Computed values

CBr4 (I-42m) was studied in r²SCAN+D3(BJ) (remark: doubtful), where its mh* (harmonic average over directions) equals 1.592 m₀.

MgZn3Se4 (Cc) was studied in DFT (PBEsol), where its mh* (harmonic average over directions) equals 0.332 m₀ and its energy relative to the Cm ordering with 42% unlike pairs equals -1.339 meV per atom.

Na2CdSTe (P3m1) was studied in PBEsol+D3, where its mh* (harmonic average over directions) equals 0.331 m₀, its VRH shear modulus G equals 16.78 GPa, its Hill Young's modulus EH equals 43.52 GPa, its stiffness matrix element C11 equals 63.62 GPa and its stiffness matrix element C12 equals 33.49 GPa.

Within LDA+U, CdZrO3 (R-3) (remark: doubtful) is found to have a mh* (harmonic average over directions) of 1.724 m₀.